We ran OFR2 on Bi4Hf2Pd4Ti (Pm, #6) (remark: doubtful: it includes the strain energy of another functional's geometry) and found that its formation energy per atom is -0.4 eV atom⁻¹.

We ran DFT-HSE06 on AsLa2O8P (I-4, #82) (uniaxial strain ε = +2% along [100]) and found that its computed smallest direct gap is 6.512 eV, its E(ε) − E(0) is 1.822 meV atom⁻¹ and its uniaxial tensile stress (negative in compression) is 2.249 GPa.

We ran DFT-r2SCAN on CSiW3 (Cmcm, #63) (remark: doubtful: it includes the strain energy of another functional's geometry) and found that its formation energy per atom is 0.0 eV atom⁻¹.

We ran PET-OMAD-S (machine-learned potential) on AlGePtY (Cmcm, #63) ((001)-plane biaxial strain: -4.5%) and found that its V/N is 18 A^3/atom.

We ran DFT-r2SCAN on TaCu5Au4 (C2/m) and found that its DOS near EF (about ±0.2 eV) is 0.290 states/eV per atom.

When Ag2C2MgO6 (P-3, #147) is calculated with DFT (LDA), the conduction-band effective mass is 0.68 m₀.

We ran TASK on ordered BeHg0.5Zn0.5Te0.5Se1.5 (Cm, #8) and found that its computed smallest direct gap is 1.590 eV.

We ran DFT-PBEsol on Ca2PtRhSi2 (P21/m) and found that its V/N is 19 A^3/atom.

When C4MoV3 (P4/mmm, #123) is calculated with DFT-HSE06 (remark: without LO-TO splitting), the highest Γ-point phonon frequency is 723 cm⁻¹.

We ran DFT-PBEsol on AlAs2Cu2Hf2Si (P-4m2, #115) and found that its bulk modulus is 135 GPa.

We ran mBEEF on Al6Cu3Rh (P3m1, #156) and found that its DOS near EF (about ±0.2 eV) is 0.175 states/eV per atom.

We ran DFT-PBEsol on AgAsKLi (R3m, #160) and found that its computed bandgap energy is 0.0 eV.

We ran DFT-PBEsol on Ba2HfSe4 (P21/m, #11) (shear strain of +3.38% between the [100] and [010] directions) and found that its mh* (harmonic average over directions) is 1.188 m₀, its E(ε) − E(0) is 0.344 meV atom⁻¹ and its τ is 0.110 GPa.

We ran v2-sregTM on VTe2 (Pa-3) and found that its magnetic moment is 1.0 μB/atom.

We ran MN15-L on B2CaLaNi6Pt2 (P6/mmm, #191) and found that its DOS near EF (about ±0.4 eV) is 0.396 states/eV per atom.

We ran HSE12 on CaInNO (Pca21) (on the lattice of CaGaNO) and found that its computed bandgap energy is 3.0 eV.

When L12 AlPt3 ((110)-plane biaxial strain: +0.8%) is calculated with DFT (LDA), the V/N is 14 A^3/atom.

We ran DFT-r2SCAN on O6Sr2UZn (Fm-3m, #225) and found that its formation energy per atom is -3.0 eV atom⁻¹.

When AgCu3Ru2 (Amm2, #38) is calculated with DFT-HSE06, the computed bandgap energy is 0.0 eV.

When CaSn2Cd3O6 (P4mm) (on the lattice of CaSn2Zn3O6) is calculated with MN15-L, the computed bandgap energy is 0.0 eV.

When BaCuFeLuO5 (P4mm, #99) (uniaxial strain ε = +1.5% along [110]) is calculated with DFT-HSE06 (remark: not the ground state), the maximum local spin moment is 4.139 μB.

When ordered Sc3Mg0.5Zn0.5N (R32, #155) is calculated with PET-OMat-S (machine-learned potential) (remark: doubtful), the bulk modulus is 94 GPa.

When BaSrAu2S2F2 (P4mm) is calculated with DFT-PBEsol, the V/N is 19 A^3/atom.

When AuBr7Rb2 (I4/mmm, #139) is calculated with DFT-HSE06, the formation energy per atom is -0.9 eV atom⁻¹.